{"compound": "PbNaAgSnSe4", "space_group": "C2", "system": "at 2 GPa", "method": "PBE", "hole mass (harmonic mean over directions) [m_e]": 0.412}